DFT results

With HSE, we obtain for gallium at the zinc position (site 1 of 2) in Zn$_2$Sr$_2$As$_3$ (C2/m) (1 out of 12) a substitution energy E$_{sub}$ of 0.79 eV.
With r²SCAN, we obtain for magnesium at the aluminum position (next to 8 Al and 4 Rh) in Al$_5$Rh$_2$ (P6$_3$/mmc) (1 out of 20) a substitution energy E$_{sub}$ of 0.55 eV.
With r²SCAN, we obtain for antimony at the tellurium position in NiCu$_3$Te$_4$ (P$\bar{4}$3m) (1 out of 16) (remark: doubtful: it includes the strain energy of another functional's geometry) a substitution energy E$_{sub}$ of 0.59 eV.
With MACE-MPA-0 (machine-learned potential), we obtain for an arsenic atom occupying a germanium lattice site in CaYPd5Ge2 (calcium yttrium palladium germanide) (P4/mmm) (1 out of 8) a substitution energy E$_{sub}$ of -0.21 eV.
With HSE, we obtain for indium at the germanium position (site 1 of 3) in Ni$_2$Pt$_3$Ti$_5$Ge$_5$ (C2) (1 out of 10) a substitution energy E$_{sub}$ of 1.78 eV.
Calculations on palladium at the gold position in CuAu$_2$ (I4/mmm) (1 out of 18) with LDA (remark: doubtful: it includes the strain energy of another functional's geometry) yield a substitution energy E$_{sub}$ of -0.42 eV.
With GGA-PBEsol, we obtain for tin at the indium position (site 3 of 3) in GaIn$_8$Ca$_2$ (Cmmm) (1 out of 24) a substitution energy E$_{sub}$ of -0.01 eV.
With r²SCAN, we obtain for bismuth at the tellurium position in ZnAg$_2$GeTe$_4$ (I$\bar{4}$2m) (1 out of 16) a substitution energy E$_{sub}$ of 1.12 eV.
Calculations on selenium at the tellurium position in PtMgTe (F$\bar{4}$3m) (1 out of 8) with AM05 (remark: doubtful: it includes the strain energy of another functional's geometry) yield a substitution energy E$_{sub}$ of 0.30 eV.
With HSE, we obtain for Ge substituting for Sn in La3RhAl3Sn2 (P31m) (1 in 6) (remark: doubtful: it includes the strain energy of another functional's geometry) a substitution energy E$_{sub}$ of -0.19 eV.
With GGA-PBEsol, we obtain for copper at the palladium position in PdPt$_3$CaB (P6/mmm) (1 out of 6) a substitution energy E$_{sub}$ of 0.11 eV.
With GGA-PBEsol, we obtain for antimony at the sulfur position in CuLi$_2$AsS$_4$ (I$\bar{4}$2m) (1 out of 20) a substitution energy E$_{sub}$ of 2.02 eV.
Calculations on boron at the carbon position in V$_4$C$_2$PS (P$\bar{6}$m2) (1 out of 8) with BEEF-vdW yield a substitution energy E$_{sub}$ of 0.05 eV.
Calculations on copper at the silver position (5-fold site) in Ag$_6$SiSO$_8$ (I4$_1$/amd) (1 out of 12) with r2SCAN+D3(BJ) yield a substitution energy E$_{sub}$ of -0.35 eV.
Calculations on silicon at the carbon position in TlBC$_4$N$_4$ (C2/c) (1 out of 16) with optB88-vdW (remark: doubtful: it includes the strain energy of another functional's geometry) yield a substitution energy E$_{sub}$ of 1.93 eV.
Calculations on arsenic at the oxygen position (site 1 of 4) in MgBa$_2$O$_3$ (C2/c) (1 out of 12) with HSE (remark: doubtful: it includes the strain energy of another functional's geometry) yield a substitution energy E$_{sub}$ of 5.77 eV.